crystal	case	theory	remark	electronic part (gas phase) of the Gibbs activation barrier at 25 °C [kJ/mol]	contribution of implicit solvation to the free energy of activation at 25 °C [kJ/mol]	ΔZPE‡ at 25 °C [kJ/mol]	thermal enthalpy contribution to ΔG‡ at 25 °C [kJ/mol]	−TΔS‡ at 25 °C [kJ/mol]
Si nitride Si-N scission by HF (SiF3-NHSiH3 cluster, aqueous phase)	extra explicit waters: 2, etchant: 1 M, mechanism: associative	ωB97M-V/SMD//B3LYP-D4	this method missed its lab check; rough, as its top isn't a saddle; ωB97M-V's Si-N barriers are far below those from measured etch rates	50.6	15.7	-14.5	3.2	-9.1